chlorinated α-Al$_2$O$_3$(0001) slab with a terminal Cl density of 5.1 nm⁻² and a bridging OH density of 5.1 nm⁻², N atom (in C9H24HfN3; bonded to 2 C and Hf) of the adsorbed product of the step O-H* + Hf(NEtMe)4 → O-Hf(NEtMe)3* + HNEtMe, coverage 0.73 per nm² / r2SCAN ΔSCF on r2SCAN+rVV10 geometries (remark: not checked against measurements; the product may have lower forms) / core-level N 1s binding-energy shift (relative to N bonded to 2 C and Hf in gaseous Hf(NEtMe)4): 2.07 eV / initial-state part of the N 1s shift (relative to N bonded to 2 C and Hf in gaseous Hf(NEtMe)4): 2.98 eV / final-state (screening) part of the N 1s shift (relative to N bonded to 2 C and Hf in gaseous Hf(NEtMe)4): -0.91 eV
bare (0001) β-Si$_3$N$_4$, N atom (bonded to 3 Si) of intact adsorbed trisilylamine, coverage 0.67 per nm² / HSE06 ΔSCF on r2SCAN+rVV10 geometries (remark: not checked against measurements; the surface is metastable, as it has a lower form; at best metastable, as a reacted form is lower) / core-level N 1s binding-energy shift (relative to N bonded to 3 Si in gaseous SiH3(NSi2H6)): 0.65 eV